{"formula": "Sc3CuO6", "sg": "P-1", "case": "on the lattice of Gd3CuO6", "xc": "hybrid DFT (HSE06)", "calculated band gap E_g [eV]": 2.0}
{"formula": "Li2ReCl6", "sg": "R-3", "xc": "hybrid DFT (HSE06)", "calculated band gap E_g [eV]": 2.8}